Simulation summary

AlLiGeTe4 [I-4] by r2SCAN meta-GGA → calculated E_g 1.01 eV
Hg3B2F12 [P-1] by HSE06+D3 → calculated minimum vertical gap between the valence and conduction bands 4.19 eV, calculated E_g^SOC 3.60 eV, crystal density 5.68 g/cc, energy above the convex hull of competing phases -2 meV per atom
(010) SnCd12Hg5Se6S12 surface [Cm] by r²SCAN+rVV10 (remark: perhaps lowered by a distortion) → surface formation energy 0.41 J m⁻²
Y4Ga2N [I4/mmm], neutral N vacancy by r2SCAN meta-GGA → net moment change per monovacancy (ΔM_vac) 0.00 μ_B
Ti8Ge16O47Se [P1] by HSE06 hybrid DFT → calculated E_g^SOC 3.84 eV, crystal density 4.18 g/cc, energy above the convex hull of competing phases 48 meV per atom
Ru2ScHo2Si3 [Amm2] by r2SCAN meta-GGA → mean atomic volume 18.9 A^3/atom
In2Mg2Se5 [Pm] by r²SCAN+rVV10 → crystal density 4.84 g/cc, energy above the convex hull of competing phases 34 meV per atom, E_coh 3.50 eV per atom
Mg3Sc6Zr2Te14Se2 [R3m], interstitial Cu by r²SCAN+rVV10 (remark: in a cell of 27 atoms) → volume change on inserting one Cu atom -2.6 Å³